Compound, Case, Theory, Remark, Centroid of the Zr d resonance in the conduction band with respect to the VBM [eV], E_bottom(Zr d level in CB) − EV [eV], "top of the Zr d states in the conduction band, measured from the valence band maximum [eV]", Zr d-level occupancy (level in the CB) [%], Degree of localisation on Zr of the Zr d level in the conduction band [%]
heavily doped InGaZnO4 (R3m) in which 1.4×10²¹ zirconium atoms per cm³ replace 11.1% of the indium atoms, "layered Ga/Zn ordering, periodically repeated neutral impurities, r2SCAN lattice of the pure host crystal, spin-orbit coupling not included", LAK on r2SCAN geometries, not checked against measurements, 4.66, 4.24, 5.46, 0.0, 60
"ZnO (hexagonal, P63mc) with 2.78% Zr occupancy on the Zn site (1.2×10²¹ cm⁻³)", "neutral dopants on a regular lattice, r2SCAN cell of the dopant-free crystal, SOC off", TASK on r2SCAN geometries, not checked against measurements, 4.62, 4.52, 4.72, 0.0, 75